{"formula": "(101)-oriented YCu4Al2 surface", "sg": "I4/mmm", "case": "11.9 Å slab", "xc": "DFT-LDA", "E_vac − E_F [eV]": 4.9}
{"formula": "VNbO4", "sg": "Pmma", "xc": "OFR2", "maximum local spin moment [Bohr magnetons]": 1.621}